| formula | system | functional | remark | overall reaction energy, separated reactants to separated products [eV] |
|---|---|---|---|---|
| m-HfO₂(-111) with surface hydroxyls present as bridging OH (2.3 nm⁻²) and terminal OH (2.3 nm⁻²) | reaction [C4H9S]* + HfCl4 → Cl* + [C4H9S]HfCl3 at a full inhibitor layer of butanethiol (bound by BuSH + OH* → C4H9S* + H2O; 3.8 per nm²), less one molecule per cell,, 1.31 nm² cell | ωB97M-V//r²SCAN+rVV10 | not checked against measurements | 0.69 |